MACE-MPA-0 (machine-learned potential) gives V5RhAl2 (P-4m2) a polycrystalline shear modulus in the Voigt-Reuss-Hill approximation of 61.38 GPa, a polycrystalline Young's modulus (Hill) of 161.1 GPa, an elastic modulus C11 of 245.7 GPa, an elastic modulus C12 of 87.31 GPa, an elastic modulus C13 of 87.53 GPa and an elastic modulus C33 of 273.0 GPa.
PET-OMat-S (machine-learned potential) predicts that Zr2TiWN4 (C2/m) has a polycrystalline shear modulus in the Voigt-Reuss-Hill approximation of 129.5 GPa, a polycrystalline Young's modulus (Hill) of 335.9 GPa, a Poisson's ratio νH in the Hill approximation of 0.296, a polycrystalline longitudinal sound velocity of 7.090 km/s, a shear sound speed (polycrystalline) of 3.813 km/s and a θD^el of 570.7 K.